[DFT (LDA)] AlGa7Te3Se5 in P3m1, Br atom occupying a Se lattice site (site 2 of 5), 1-in-15 replacement (remark: doubtful: it includes the strain energy of another functional's geometry): substitution energy = 0.98 eV
[DFT (LDA)] Pb3Sn2STe4 in Imm2: volume = 30.1 Å³ per atom